DFT results

Compound, Space group, System, Method, Remark, Highest phonon wavenumber at q = 0 (without LO–TO splitting) [cm^-1]
HfCrSi2C4, P3m1, -, PBEsol, without LO-TO splitting, 857
KTlGeCl₆, #216, using the CsKGeCl₆ cell parameters, vdW-DF, without LO-TO splitting, 272
NbRh3, Pm-3m, -3% biaxial strain in the (111) plane, r2SCAN, without LO-TO splitting, 272
KRbH₂F₄, #97, -, PET-MAD-S 1.6 (machine-learned potential), without LO-TO splitting, 1509
Ca₂CuZn, #160, -, rVV10, without LO-TO splitting, 196
Cs2PbMnBr6, P-3m1, -, HSE06, without LO-TO splitting, 178
Rb₂LiInBr₂Cl₄, #2, -, MACE-MPA-0 (machine-learned potential), without LO-TO splitting, 313
BaSrAu₄Ag₂Zn₄, #12, under 6 GPa pressure, PET-OMAD-S (machine-learned potential), without LO-TO splitting, 210